We ran r2SCAN+rVV10//rev-vdW-DF2 on the reaction SiH(CH3)2* → Si(CH3)2* + H* on Ru(0001) (remark: not checked against measurements) and found that its surface reaction energy ΔE, each adsorbate in its own cell is -0.04 eV.